Calculated properties

Formula	Space group	System	Method	Peak relaxation-time-normalized power factor at room temperature [×10¹⁰ W/(m K² s)]	Peak relaxation-time-normalized power factor at 600 K [×10¹⁰ W/(m K² s)]	Peak relaxation-time-normalized power factor at 900 K [×10¹⁰ W/(m K² s)]
BaSr3O4	Cmmm	positive charge carriers (holes)	r2SCAN + spin-orbit coupling	26	63	82